Computed values

Formula	Symmetry	Case	Functional	Remark	Result
ordered Ba0.5Sr0.5TiO3	P4/mmm	uniaxial ε_[001] = +1%, ε_⊥ = 0	PBE	-	electron effective mass 0.60 m₀
ordered W0.25Mo0.75S2	Pmm2	(010) biaxial strain, ε = +1.5%	MACE-MPA-0+D3(BJ) (machine-learned potential)	-	average volume per atom 18.3 Å³/atom
PbSnSSe	Amm2	ε_[100] = +0.8%, uniaxial	r2SCAN+rVV10	doubtful	electron effective mass 0.22 m₀
TaHfMoC3	P3m1	-	PBE	-	electronic density of states near the Fermi level (within about 0.2 eV) 0.411 states/eV per atom